Calculated properties

* Co2Yb [Fd-3m], +3% isotropic strain within the (001) plane: DFT (PBEsol) calculated density 10.99 g/cm³, strain along the (001) plane normal -3.566 %